Computed values

Crystal & Symmetry & Theory & Conduction-band density-of-states effective mass [m0] & Effective density of states for electrons at room temperature [cm^-3] & gap to the next-higher conduction band [eV] & Hole effective mass m$_h$* [m0] & Hole DOS mass m$_{dh}$ [m0] & N$_v$ at room temperature [cm^-3] \\
\hline
LaSc3Se6 & P21/m & r²SCAN & 1.0 & 2.6e+19 & 0.41 & 0.49 & 0.60 & 1.2e+19 \\